Q: What does r2SCAN+rVV10 give for the reaction La-O + HCl → La-Cl + H-O of one molecule with one La-O bond in amorphous-phase La2O3 (at one 2.78 Å bond picked for a low transition state and for a low product, with the attacked La bonded to 7 O, and the leaving O to 4 La at angles of 83°, 103° and 163° to the bond, in the product) (remark: a learned potential made the glass; other bonds change too; the molecule falls apart with no barrier)?
A: The La–O distance for the scissile bond (attacked to departing atom) is 3.44 Å, the La(attacked)–Cl(molecule) distance is 3.21 Å, the separation of the migrating hydrogen from the molecule-derived chlorine is 2.14 Å and the distance between the leaving O and the transferred H is 0.97 Å.